Calculated properties

With rVV10, we obtain for VF5 (vanadium pentafluoride) [Cc, no. 9] (at 1 GPa) (remark: without LO-TO splitting) a highest optical phonon frequency at Γ of 798 cm-1.

Calculations on ordered ZnSe0.5Te0.5 [P3m1, no. 156] (at 0.5 GPa) with HSE06 (remark: without LO-TO splitting) yield a highest optical phonon frequency at Γ of 234 cm-1.

With r²SCAN, we obtain for BaGe2 [P-3m1] (remark: without LO-TO splitting) a highest optical phonon frequency at Γ of 212 cm-1.

Calculations on LuTaS4 [C2/c, no. 15] ([001] axis strained uniaxially by +1%) with PET-MAD-S 1.6 (machine-learned potential) (remark: without LO-TO splitting) yield a highest optical phonon frequency at Γ of 439 cm-1.

With r²SCAN, we obtain for CsSbSTe [R3m, no. 160] (remark: without LO-TO splitting) a highest optical phonon frequency at Γ of 210 cm-1.

With HSE06, we obtain for Co3MgC [Pm-3m] (on the lattice of Co3ZnC) (remark: doubtful; without LO-TO splitting) a highest optical phonon frequency at Γ of 657 cm-1.

Calculations on V4Pt [R-3m, no. 166] with PET-OMat-S (machine-learned potential) (remark: without LO-TO splitting) yield a highest optical phonon frequency at Γ of 295 cm-1.

With PBEsol, we obtain for ordered Mg0.5Zn0.25Cd0.25Se [Cm, no. 8] (remark: without LO-TO splitting) a highest optical phonon frequency at Γ of 293 cm-1.

Calculations on AlC2 [P6/mmm, no. 191] (constrained to the AlB2 lattice) with HISS (remark: without LO-TO splitting) yield a highest optical phonon frequency at Γ of 372 cm-1.

With PET-OMat-S (machine-learned potential), we obtain for CaAlGa3 [I-4m2, no. 119] (remark: without LO-TO splitting) a highest optical phonon frequency at Γ of 254 cm-1.

Calculations on CoGe2 (cobalt digermanide) [Cmce, no. 64] with r²SCAN (remark: without LO-TO splitting) yield a highest optical phonon frequency at Γ of 294 cm-1.

With r²SCAN, we obtain for In2TaAsO8 [Cmmm, no. 65] (remark: without LO-TO splitting) a highest optical phonon frequency at Γ of 831 cm-1.